At the DFT-LDA level, BaAlGeH (P3m1, no. 156) shows a formation energy of -0.64 eV/atom.